DFT results

crystal & space group & method & N(E) within ~0.4 eV of EF [states/eV per atom] \\
\hline
Ni6CuAgGa4 & I4/mmm & BEEF-vdW & 0.522 \\